{"formula": "CeInPt", "sg": "#189", "case": "(101̄0) slab, thickness t = 19.5 Å", "experiment": "bulk CeInPt (P-62m): band gap 0 eV (a metal, no gap)", "xc": "HSE06 hybrid DFT", "theoretical band gap [eV]": 0.0}